According to HSE06 on r2SCAN geometries, an H atom (neighbours Ga at 1.59 Å (which has 3 O), Zn at 2.03 Å (3 O); nearest O at 2.82 and 2.86 Å) at an O vacancy holding two H (charge +2; as one H on metal and a hydroxyl; the missing O was bonded to 2 Ga and 1 Zn; nearest metals Ga at 1.8 Å, Zn at 2.0 Å, Ga at 2.7 Å, Zn at 3.1 Å and Zn at 3.6 Å) in underdense amorphous InGaZnO₄ of density 5.24 g/cm³ (remark: such values missed their lab check, which had only other elements; a learned potential made the glass) has a nuclear quadrupole coupling constant C_Q of ²H of 0.073 MHz and an EFG asymmetry parameter η of 0.17.